{"formula": "NaTiVTe4", "sg": "P1, #1", "xc": "r2SCAN+rVV10", "per-atom electron population of the occupied Te(5p) states": 4.5, "normalized first moment of the occupied Te 5p projected density of states about E_F [eV]": -2.75}
{"formula": "La2Pt3AgGe4", "sg": "P-4m2, #115", "xc": "r2SCAN meta-GGA", "per-atom electron population of the occupied La(5d) states": 2.2, "normalized first moment of the occupied La 5d projected density of states about E_F [eV]": -2.67, "per-atom electron population of the occupied La(4f) states": 0.2, "normalized first moment of the occupied La 4f projected density of states about E_F [eV]": -2.00, "per-atom electron population of the occupied Pt(5d) states": 8.9, "normalized first moment of the occupied Pt 5d projected density of states about E_F [eV]": -3.86}
{"formula": "Ba3Sr2Ca", "sg": "Cmmm, #65", "xc": "r2SCAN meta-GGA", "per-atom electron population of the occupied Ba(5p) states": 6.0, "normalized first moment of the occupied Ba 5p projected density of states about E_F [eV]": -14.59}
{"formula": "Ca2Pd2Pt6P", "sg": "Amm2", "xc": "r2SCAN meta-GGA", "per-atom electron population of the occupied Pd(4d) states": 9.2, "normalized first moment of the occupied Pd 4d projected density of states about E_F [eV]": -3.29, "per-atom electron population of the occupied Pt(5d) states": 9.1, "normalized first moment of the occupied Pt 5d projected density of states about E_F [eV]": -3.11, "per-atom electron population of the occupied P(3p) states": 3.5, "normalized first moment of the occupied P 3p projected density of states about E_F [eV]": -5.35}
{"formula": "Ta5Ru6Sn", "sg": "P2/m", "xc": "r2SCAN meta-GGA", "per-atom electron population of the occupied Sn(5p) states": 2.8, "normalized first moment of the occupied Sn 5p projected density of states about E_F [eV]": -4.56}
{"formula": "K3BaCe2O6", "sg": "C2/m, #12", "xc": "r2SCAN+U", "per-atom electron population of the occupied K(3p) states": 5.9, "normalized first moment of the occupied K 3p projected density of states about E_F [eV]": -14.73, "per-atom electron population of the occupied Ba(5p) states": 5.8, "normalized first moment of the occupied Ba 5p projected density of states about E_F [eV]": -12.67, "per-atom electron population of the occupied Ce(5d) states": 1.4, "normalized first moment of the occupied Ce 5d projected density of states about E_F [eV]": -3.89}
{"formula": "Y4SnSbN", "sg": "Cmcm, #63", "xc": "r2SCAN+rVV10", "per-atom electron population of the occupied Y(4d) states": 1.9, "normalized first moment of the occupied Y 4d projected density of states about E_F [eV]": -2.64, "per-atom electron population of the occupied Sn(5s) states": 1.3, "normalized first moment of the occupied Sn 5s projected density of states about E_F [eV]": -7.76, "per-atom electron population of the occupied Sn(5p) states": 3.3, "normalized first moment of the occupied Sn 5p projected density of states about E_F [eV]": -2.24}
{"formula": "Sc5MgPd6", "sg": "Immm, #71", "xc": "r2SCAN meta-GGA", "per-atom electron population of the occupied Sc(3d) states": 1.8, "normalized first moment of the occupied Sc 3d projected density of states about E_F [eV]": -2.48, "per-atom electron population of the occupied Pd(4d) states": 9.3, "normalized first moment of the occupied Pd 4d projected density of states about E_F [eV]": -3.64}
{"formula": "RbC6HO4Cl2·2H2O", "sg": "P21/c, #14", "xc": "r2SCAN+rVV10", "per-atom electron population of the occupied Rb(4p) states": 6.0, "Rb 4p-band center vs. VBM (occupied states) [eV]": -9.41, "per-atom electron population of the occupied H(1s) states": 0.4, "H 1s-band center vs. VBM (occupied states) [eV]": -8.07, "per-atom electron population of the occupied C(2p) states": 2.2, "C 2p-band center vs. VBM (occupied states) [eV]": -5.95}
{"formula": "Tl3Bi2Cl9", "sg": "P321", "xc": "r2SCAN+rVV10", "per-atom electron population of the occupied Cl(3p) states": 5.4, "Cl 3p-band center vs. VBM (occupied states) [eV]": -2.04}
{"formula": "ScRuAuZn", "sg": "Pmmm, #47", "xc": "r2SCAN meta-GGA", "per-atom electron population of the occupied Zn(3d) states": 10, "normalized first moment of the occupied Zn 3d projected density of states about E_F [eV]": -7.37}
{"formula": "Sr4BiO7", "sg": "P21, #4", "xc": "r2SCAN meta-GGA", "per-atom electron population of the occupied Bi(6s) states": 1.0, "Bi 6s-band center vs. VBM (occupied states) [eV]": -7.97, "per-atom electron population of the occupied Bi(6p) states": 1.1, "Bi 6p-band center vs. VBM (occupied states) [eV]": -3.25, "per-atom electron population of the occupied O(2p) states": 5.1, "O 2p-band center vs. VBM (occupied states) [eV]": -1.26}
{"formula": "C10H14Cl4CoN4", "sg": "C2/c, #15", "xc": "r2SCAN+rVV10", "per-atom electron population of the occupied H(1s) states": 0.5, "H 1s-band center vs. VBM (occupied states) [eV]": -6.99, "per-atom electron population of the occupied Cl(3p) states": 5.6, "Cl 3p-band center vs. VBM (occupied states) [eV]": -2.61}
{"formula": "SrLaInO4", "sg": "Pca21, #29", "xc": "r2SCAN meta-GGA", "per-atom electron population of the occupied In(5p) states": 0.7, "In 5p-band center vs. VBM (occupied states) [eV]": -2.64, "per-atom electron population of the occupied O(2p) states": 5.0, "O 2p-band center vs. VBM (occupied states) [eV]": -1.41}
{"formula": "MoFe3Pt4", "sg": "Pmma, #51", "xc": "r2SCAN meta-GGA", "per-atom electron population of the occupied Mo(4d) states": 5.3, "normalized first moment of the occupied Mo 4d projected density of states about E_F [eV]": -3.21, "per-atom electron population of the occupied Fe(3d) states": 6.5, "normalized first moment of the occupied Fe 3d projected density of states about E_F [eV]": -3.34, "per-atom electron population of the occupied Pt(5d) states": 8.9, "normalized first moment of the occupied Pt 5d projected density of states about E_F [eV]": -4.03}
{"formula": "LaNi4Si4", "sg": "I4/m, #87", "xc": "r2SCAN meta-GGA", "per-atom electron population of the occupied Si(3p) states": 2.9, "normalized first moment of the occupied Si 3p projected density of states about E_F [eV]": -4.63}
{"formula": "Pd5InSe", "sg": "P4/mmm, #123", "xc": "r2SCAN meta-GGA", "per-atom electron population of the occupied Se(4p) states": 4.3, "normalized first moment of the occupied Se 4p projected density of states about E_F [eV]": -5.59}
{"formula": "K2CuPdF6", "sg": "I4/mmm, #139", "xc": "r2SCAN+U", "per-atom electron population of the occupied K(3p) states": 6.0, "K 3p-band center vs. VBM (occupied states) [eV]": -12.14, "per-atom electron population of the occupied Cu(3d) states": 9.1, "Cu 3d-band center vs. VBM (occupied states) [eV]": -3.63, "per-atom electron population of the occupied Pd(4d) states": 8.3, "Pd 4d-band center vs. VBM (occupied states) [eV]": -2.01}
{"formula": "CsEuAg2Te4", "sg": "P4mm, #99", "xc": "r2SCAN+rVV10", "per-atom electron population of the occupied Cs(5p) states": 6.0, "normalized first moment of the occupied Cs 5p projected density of states about E_F [eV]": -9.00, "per-atom electron population of the occupied Ag(4d) states": 9.9, "normalized first moment of the occupied Ag 4d projected density of states about E_F [eV]": -4.29, "per-atom electron population of the occupied Eu(5d) states": 1.7, "per-atom electron population of the occupied Eu(4f) states": 6.8}
{"formula": "Rb3Dy2TmO6", "sg": "C2/m", "xc": "r2SCAN meta-GGA", "per-atom electron population of the occupied O(2p) states": 5.1, "O 2p-band center vs. VBM (occupied states) [eV]": -1.08}
{"formula": "CuCNH2S2", "sg": "P212121, #19", "xc": "r2SCAN meta-GGA", "per-atom electron population of the occupied H(1s) states": 0.5, "H 1s-band center vs. VBM (occupied states) [eV]": -9.38, "per-atom electron population of the occupied S(3p) states": 4.4, "S 3p-band center vs. VBM (occupied states) [eV]": -3.69}
{"formula": "Ag3IF2", "sg": "C2/m", "xc": "r2SCAN meta-GGA", "per-atom electron population of the occupied Ag(4d) states": 9.9, "Ag 4d-band center vs. VBM (occupied states) [eV]": -2.09, "per-atom electron population of the occupied I(5p) states": 5.3, "I 5p-band center vs. VBM (occupied states) [eV]": -2.61, "per-atom electron population of the occupied F(2p) states": 5.7, "F 2p-band center vs. VBM (occupied states) [eV]": -3.62}
{"formula": "Nb2CBi2", "sg": "R-3m, #166", "xc": "r2SCAN+rVV10", "per-atom electron population of the occupied Nb(4d) states": 4.1, "normalized first moment of the occupied Nb 4d projected density of states about E_F [eV]": -3.06, "per-atom electron population of the occupied C(2p) states": 3.2, "normalized first moment of the occupied C 2p projected density of states about E_F [eV]": -4.59, "per-atom electron population of the occupied Bi(6s) states": 1.8, "normalized first moment of the occupied Bi 6s projected density of states about E_F [eV]": -10.87}
{"formula": "La2MnNi3As4", "sg": "P-4m2, #115", "xc": "r2SCAN meta-GGA", "per-atom electron population of the occupied La(5d) states": 2.2, "per-atom electron population of the occupied La(4f) states": 0.2, "normalized first moment of the occupied La 4f projected density of states about E_F [eV]": -2.03, "per-atom electron population of the occupied Mn(3d) states": 5.6, "normalized first moment of the occupied Mn 3d projected density of states about E_F [eV]": -3.19, "per-atom electron population of the occupied Ni(3d) states": 8.9}
{"formula": "MoMnCo2", "sg": "Fm-3m", "xc": "r2SCAN meta-GGA", "per-atom electron population of the occupied Mo(4d) states": 5.5, "normalized first moment of the occupied Mo 4d projected density of states about E_F [eV]": -3.06, "per-atom electron population of the occupied Mn(3d) states": 5.6, "normalized first moment of the occupied Mn 3d projected density of states about E_F [eV]": -2.81, "per-atom electron population of the occupied Co(3d) states": 7.7, "normalized first moment of the occupied Co 3d projected density of states about E_F [eV]": -2.75}
{"formula": "LaAu6Al3", "sg": "P1, #1", "xc": "r2SCAN meta-GGA", "per-atom electron population of the occupied La(5d) states": 2.1, "normalized first moment of the occupied La 5d projected density of states about E_F [eV]": -2.87, "per-atom electron population of the occupied La(4f) states": 0.2, "normalized first moment of the occupied La 4f projected density of states about E_F [eV]": -2.48, "per-atom electron population of the occupied Au(5d) states": 9.6, "normalized first moment of the occupied Au 5d projected density of states about E_F [eV]": -5.11}
{"formula": "C16H15N3O5", "sg": "P-1, #2", "xc": "r2SCAN+rVV10", "per-atom electron population of the occupied C(2p) states": 2.6, "C 2p-band center vs. VBM (occupied states) [eV]": -5.34, "per-atom electron population of the occupied H(1s) states": 0.6, "H 1s-band center vs. VBM (occupied states) [eV]": -5.79, "per-atom electron population of the occupied O(2p) states": 4.3, "O 2p-band center vs. VBM (occupied states) [eV]": -4.54}
{"formula": "Ag(C4H4N2)(NO2)", "sg": "C2/c, #15", "xc": "r2SCAN+rVV10", "per-atom electron population of the occupied Ag(4d) states": 9.8, "Ag 4d-band center vs. VBM (occupied states) [eV]": -2.09, "per-atom electron population of the occupied C(2p) states": 2.4, "C 2p-band center vs. VBM (occupied states) [eV]": -5.79, "per-atom electron population of the occupied O(2p) states": 4.5, "O 2p-band center vs. VBM (occupied states) [eV]": -4.01}
{"formula": "LaHfZrN3", "sg": "P21/m, #11", "xc": "r2SCAN meta-GGA", "per-atom electron population of the occupied La(5d) states": 1.7, "normalized first moment of the occupied La 5d projected density of states about E_F [eV]": -3.34, "per-atom electron population of the occupied La(4f) states": 0.2, "normalized first moment of the occupied La 4f projected density of states about E_F [eV]": -2.91, "per-atom electron population of the occupied Hf(5d) states": 2.2, "normalized first moment of the occupied Hf 5d projected density of states about E_F [eV]": -3.91}
{"formula": "vanadium(IV) fluoride", "sg": "P21/c, #14", "xc": "r2SCAN+U+rVV10", "per-atom electron population of the occupied V(3d) states": 2.7, "V 3d-band center vs. VBM (occupied states) [eV]": -3.63, "per-atom electron population of the occupied F(2p) states": 5.5, "F 2p-band center vs. VBM (occupied states) [eV]": -3.76}
{"formula": "HfRuGa", "sg": "P-62m", "xc": "r2SCAN meta-GGA", "per-atom electron population of the occupied Hf(5d) states": 2.9, "normalized first moment of the occupied Hf 5d projected density of states about E_F [eV]": -2.48, "per-atom electron population of the occupied Ru(4d) states": 7.4, "normalized first moment of the occupied Ru 4d projected density of states about E_F [eV]": -2.30, "per-atom electron population of the occupied Ga(4s) states": 1.1, "normalized first moment of the occupied Ga 4s projected density of states about E_F [eV]": -6.96}
{"formula": "Cs2TlFeF6", "sg": "Fm-3m", "xc": "r2SCAN+U", "per-atom electron population of the occupied Cs(5p) states": 5.9, "Cs 5p-band center vs. VBM (occupied states) [eV]": -6.51, "per-atom electron population of the occupied Tl(6s) states": 1.8, "Tl 6s-band center vs. VBM (occupied states) [eV]": -2.22, "per-atom electron population of the occupied Tl(6p) states": 0.4, "Tl 6p-band center vs. VBM (occupied states) [eV]": -4.32}